Calculated properties

## CdZnO₂ (space group No. 31)
r2SCAN + spin-orbit coupling results
remark: The undoped crystal's own electrons and holes change the coefficient by 10 μV/K or more up to 10¹⁹ per cm³ at 600 K and up to 10²⁰ at 900 K, and the second set's often at heavier doping and lower temperature too. Those values, of which some even have their sign reversed, hang on the gap, and on giving electrons and holes the same relaxation time. r2SCAN usually makes a gap too narrow. HSE06 gives these bands a gap of 1.47 eV
thermoelectric power of the undoped crystal parallel to the c axis at room temperature: -523 μV K⁻¹
thermoelectric power of the undoped crystal parallel to the c axis at 600 K: -246 μV K⁻¹
thermoelectric power of the undoped crystal parallel to the c axis at 900 K: -164 μV K⁻¹

## SrMnO₂I (space group No. 63), temp. 300 K
r2SCAN+U results
median velocity of phonons carrying heat along the best-conducting direction: 3.4 km/s
median lifetime of the phonons responsible for heat conduction along the easiest heat-flow direction: 2.2 ps